formula  symmetry  theory  result  measured
Na₄CoAuO₅  Cmcm  HSE06  optical dielectric constant 3.45; index of refraction (n) 1.86; double refraction 0.236; normal-incidence reflectivity from ε_∞ 0.090; electronic dipole polarizability 15.3 Å³ per formula unit  -
AgSeF₅  Cc  r2SCAN  optical dielectric constant 2.64; index of refraction (n) 1.62; double refraction 0.142; normal-incidence reflectivity from ε_∞ 0.057; electronic dipole polarizability 8.51 Å³ per formula unit; highest polar LO phonon frequency 686 cm⁻¹  -
Na2SO4  Cmcm  r2SCAN  optical dielectric constant 2.22; index of refraction (n) 1.49; double refraction 0.002; normal-incidence reflectivity from ε_∞ 0.039; electronic dipole polarizability 5.95 Å³ per formula unit; highest polar LO phonon frequency 1224 cm⁻¹  Na2SO4 (Fddd): refractive index = 1.464 (298 K); Na2SO4 (thenardite, Fddd): size of the birefringence = 0.015 (single crystal, at 589 nm)
InSbTe₃  R3m  r2SCAN and r2SCAN+rVV10  optical dielectric constant 23.9; ionic dielectric constant 47.7; index of refraction (n) 4.88; double refraction 0.686; normal-incidence reflectivity from ε_∞ 0.436; electronic dipole polarizability 33.9 Å³ per formula unit  -
Co₂ScSnO₆  R3  HSE06  optical dielectric constant 4.73; index of refraction (n) 2.17; double refraction 0.063; normal-incidence reflectivity from ε_∞ 0.137; electronic dipole polarizability 14.2 Å³ per formula unit  -
KAgCO₃  Ibca  HSE06  optical dielectric constant 3.05; index of refraction (n) 1.75; double refraction 0.026; normal-incidence reflectivity from ε_∞ 0.074; electronic dipole polarizability 8.33 Å³ per formula unit  -
Ag₂WS₄  P4̄2m  r2SCAN and r2SCAN+rVV10  optical dielectric constant 4.98; ionic dielectric constant 0.36; index of refraction (n) 2.23; double refraction 0.234; normal-incidence reflectivity from ε_∞ 0.145; electronic dipole polarizability 24.7 Å³ per formula unit  -
CdAlAsSe  R3m  HSE06  optical dielectric constant 7.19; index of refraction (n) 2.68; double refraction 0.060; normal-incidence reflectivity from ε_∞ 0.209; electronic dipole polarizability 16.2 Å³ per formula unit  -